formula  case  functional  remark  reaction energy of the ligand's uptake [eV]
MgCl2(10-14)  reaction Mg* + PEt3(g) → Mg(PEt3)* at a top Mg atom (originally bonded to 5 Cl), 1.56 nm² cell  HSE06-D3(BJ)//r2SCAN+rVV10  not checked against measurements  -1.42
F-terminated β-Ga2O3(010) (11.6 F/nm²)  reaction Ga(CH3COO)* + F* + CH3COOH(g) → Ga(CH3COO)2* + HF(g) at a top Ga atom (originally bonded to 3 F and 2 O), 1.37 nm² cell  rev-vdW-DF2//r2SCAN+rVV10  not checked against measurements; a state may be metastable; the surface is metastable, as it has a lower form  -0.56
clean (01-12)-oriented α-Fe2O3 slab  reaction Fe(acac)* + Hacac(g) → Fe(acac)2* + H* (on O) at a top Fe atom (originally bonded to 5 O), 1.35 nm² cell  r2SCAN+rVV10  not checked against measurements; a state may be metastable; crowded by its periodic images  -1.00
a-HfF4  reaction HfI* + F* + SiI4(g) → HfI2* + SiFI3(g) at a top Hf atom (originally bonded to 6 F), 1.39 nm² cell  HSE06-D3(BJ)//r2SCAN+rVV10  not checked against measurements; one site of one small amorphous model  -0.13
a-AlOF  reaction AlI* + F* + SiI4(g) → AlI2* + SiFI3(g) at a top Al atom (originally bonded to 4 F and 2 O), in a rebuilt form of the surface, 1.39 nm² cell  HSE06-D3(BJ)//r2SCAN+rVV10  not checked against measurements; a state may be metastable; one site of one small amorphous model  0.08
HfF4(100)  reaction Hf(NMe2)* + F* + Ga(NMe2)3(g) → Hf(NMe2)2* + GaF(NMe2)2(g) at a top Hf atom (originally bonded to 6 F), 1.52 nm² cell  r2SCAN+rVV10  not checked against measurements; a state may be metastable  0.26
MgF2(110)  reaction Mg(CO)* + CO(g) → Mg(CO)2* at a top Mg atom (originally bonded to 5 F), 1.58 nm² cell  ωB97M-V//r2SCAN+rVV10  not checked against measurements; a state may be metastable  1.65
β-Si3N4(0001) surface terminated with 6.0 F and 6.0 NH per nm²  reaction Si* + F* + SiI4(g) → SiI* + SiFI3(g) at a top Si atom (originally bonded to 3 N and 1 F), 1.50 nm² cell  RPBE//r2SCAN+rVV10  not checked against measurements  0.50
α-AlF3(01-12) at its fivefold site  reaction Al(C2H5)2* + F* + Zn(C2H5)2(g) → Al(C2H5)3* + ZnF(C2H5)(g) at a top Al atom (originally bonded to 5 F), 1.92 nm² cell  HSE06-D3(BJ)//r2SCAN+rVV10  not checked against measurements; a state may be metastable  1.09
InF3(01-12)  reaction In(NMe2)2* + F* + HNMe2(g) → In(NMe2)3* + HF(g) at a top In atom (originally bonded to 6 F), 1.17 nm² cell  ωB97M-V//r2SCAN+rVV10  not checked against measurements; a state may be metastable  0.87
HfO2(-111) (monoclinic, fluorinated surface, 18.3 F/nm²)  reaction Hf(NH2)3* + F* + NH3(g) → Hf(NH2)4* + HF(g) at a top Hf atom (originally bonded to already come out onto the surface, 6.3 Å from its site, and has 6 F), in a rebuilt form of the surface, 1.31 nm² cell  HSE06-D3(BJ)//r2SCAN+rVV10  not checked against measurements; the surface has many rebuilt forms, and lower ones may exist; the surface is metastable, as it has a lower form  0.91
SnF4(001)  reaction Sn* + F* + Sn(acac)2(g) → Sn(acac)* + SnF(acac)(g) at a top Sn atom (originally bonded to 6 F), 1.65 nm² cell  rev-vdW-DF2//r2SCAN+rVV10  not checked against measurements  -0.80
clean MgO(100) surface  reaction MgCl2* + PMe3(g) → MgCl2(PMe3)* at a top Mg atom (originally bonded to 5 O), 1.41 nm² cell  ωB97M-V//r2SCAN+rVV10  not checked against measurements; a state may be metastable  -0.91
LiF(100)  reaction Li* + F* + CH4(g) → Li(CH3)* + HF(g) at a top Li atom (originally bonded to 5 F), 1.18 nm² cell  r2SCAN+rVV10  not checked against measurements  3.65
CaF2(111)  reaction Ca(acac)* + F* + Hacac(g) → Ca(acac)2* + HF(g) at a top Ca atom (originally bonded to 7 F), 1.52 nm² cell  HSE06-D3(BJ)//r2SCAN+rVV10  not checked against measurements; crowded by its periodic images  0.28
β-ZrF4 (-111) facet  reaction Zr* + F* + CH4(g) → Zr(CH3)* + HF(g) at a top Zr atom (originally bonded to 6 F), 1.80 nm² cell  r2SCAN+rVV10  not checked against measurements  2.50
ScF3(100) at its fivefold site  reaction Sc* + F* + H(Me2amd)(g) → Sc(Me2amd)* + HF(g) (Me2amd = N,N'-dimethylacetamidinate) at a top Sc atom (originally bonded to 5 F), 1.62 nm² cell  HSE06-D3(BJ)//r2SCAN+rVV10  not checked against measurements  -0.24
clean In2O3(111) slab with the bixbyite structure  reaction In(tfac)* + Htfac(g) → In(tfac)2* + H* (on O) (tfac = trifluoroacetylacetonate) at a top In atom (originally bonded to 5 O), 1.78 nm² cell  ωB97M-V//r2SCAN+rVV10  not checked against measurements; a state may be metastable  -1.63
Ru(0001) with a single adatom  reaction Ru* + Hacac(g) → Ru(acac)* + 0.5 H2(g) at the added Ru atom (originally bonded to 3 Ru), 1.57 nm² cell  rev-vdW-DF2//r2SCAN+rVV10  not checked against measurements; its electronic state is in doubt  -1.60
SrF2(111)  reaction Sr* + F* + Hacac(g) → Sr(acac)* + HF(g) at a top Sr atom (originally bonded to 7 F), 1.29 nm² cell  RPBE//r2SCAN+rVV10  not checked against measurements  1.19
AgCl(100)  reaction Ag(PMe3)* + PMe3(g) → Ag(PMe3)2* at a top Ag atom (originally bonded to 4 Cl), 1.81 nm² cell  RPBE//r2SCAN+rVV10  not checked against measurements; a state is an ion pair, not a neutral adsorbed molecule; a state may be metastable; the whole slab distorted, so it may not be the real surface  -0.46
F-covered amorphous Al2O3 (7.2 F atoms/nm²)  reaction Al(CH3)* + F* + Al(CH3)3(g) → Al(CH3)2* + AlF(CH3)2(g) at a top Al atom (originally bonded to 2 O and 2 F), 1.11 nm² cell  ωB97M-V//r2SCAN+rVV10  not checked against measurements; a state may be metastable; one patch of a glass that a learned potential made; the surface is metastable, as it has a lower form  0.29
ZrO2(-111) (monoclinic, fluorinated surface, 18.0 F/nm²)  reaction Zr* + F* + CH4(g) → Zr(CH3)* + HF(g) at a top Zr atom (originally bonded to already come out onto the surface, 6.4 Å from its site, and has 6 F), in a rebuilt form of the surface, 1.33 nm² cell  RPBE//r2SCAN+rVV10  not checked against measurements; includes a rearrangement of the surface; the surface has many rebuilt forms, and lower ones may exist; the surface is metastable, as it has a lower form  4.38
ZnF2(110)  reaction Zn* + F* + SiCl4(g) → ZnCl* + SiFCl3(g) at a top Zn atom (originally bonded to 5 F), 1.65 nm² cell  rev-vdW-DF2//r2SCAN+rVV10  not checked against measurements  -0.77